First-principles data

According to r2SCAN+rVV10, P-4m2 InGaAs2(100) [zincblende (110)] on P-4m2 AlInP2(100) [zincblende (110)], fit 2 (remark: not checked against measurements) has a valence offset (film less substrate) of 0.75 eV and a conduction offset (film less substrate) of -0.82 eV.